Calculated properties

MgCu3 in R-3m, (01-18) surface
functional: DFT-r2SCAN
E_surf: 1.39 J m⁻²

GaBeHgCuTe4 (102) in I-4
functional: r2SCAN+rVV10
E_surf: 0.46 J m⁻²

MgInAlS4 in Pnma, (121) surface
functional: r2SCAN+rVV10
E_surf: 0.69 J m⁻²

ZnKP (11-24) in P6_3/mmc
functional: DFT-r2SCAN
E_surf: 0.52 J m⁻²

AgY4Si3As2 (20-25) in R-3m
functional: DFT-r2SCAN
E_surf: 0.93 J m⁻²

Ir2PbS4 (331) in Fd-3m
functional: DFT-r2SCAN
remark: may be polar
E_surf: 0.62 J m⁻²

TiBa2GeO6 (211) in Pm-3m
functional: r2SCAN+rVV10
E_surf: 1.45 J m⁻²

Ta3HfCu3O12 (3-2-12) in R-3
functional: DFT-r2SCAN
remark: perhaps lowered by a distortion
E_surf: 0.28 J m⁻²

monoclinic CuO in C2/c, (100) surface
functional: r2SCAN+U+rVV10
E_surf: 1.69 J m⁻²

Zr2HfSr6Ge2SiO18 (10-10) in P-3
functional: DFT-r2SCAN
E_surf: 1.47 J m⁻²

Co2PdO4 in P-3m1, (0001) surface
functional: DFT-r2SCAN
E_surf: 0.06 J m⁻²

Bi4Sr9Ba3I6Br6 (101) in P4/mmm
functional: DFT-r2SCAN
E_surf: 0.32 J m⁻²

Y3Ni8Ge8 in C2/m, (001) surface, no spin
functional: DFT-r2SCAN
E_surf: 0.77 J m⁻²

Ge28Sb3 (41-50) in R3m
functional: r2SCAN+rVV10
remark: perhaps lowered by a distortion
E_surf: 1.17 J m⁻²

Zr2Ge3 (001) in Pmmn
functional: DFT-r2SCAN
E_surf: 1.27 J m⁻²

Ti3O (201) in Cmmm
functional: DFT-r2SCAN
E_surf: 2.16 J m⁻²